First-principles data

amorphous InGaZnO4, metal with a share of the trapped electrons at interstitial H (charge -1; with two electrons trapped on metals)
functional: HSE06 on r2SCAN geometries
remark: such values missed their lab check; a learned potential made the glass; some sites may ionize in a larger cell; some sites aren't minima in HSE06; most sites include a lasting rearrangement of the glass; most sites are probably less stable than at charge +1
zinc-67 quadrupolar coupling magnitude C_Q averaged across 23 sites where the atom is zinc: 23.9 MHz
minimum magnitude of the ⁶⁷Zn quadrupolar coupling constant C_Q over 23 sites where that atom is Zn: 13.1 MHz
maximum magnitude of the ⁶⁷Zn quadrupolar coupling constant C_Q over 23 sites where that atom is Zn: 47.7 MHz
1σ spread in the magnitude of C_Q(⁶⁷Zn) across 23 Zn sites: 8.6 MHz
size of the quadrupole coupling C_Q of ⁶⁷Zn (mean over the 19 sites where it's bonded to 3 O): 24.1 MHz
size of the quadrupole coupling C_Q of ⁶⁷Zn (mean over the 3 sites where it's bonded to 4 O): 16.7 MHz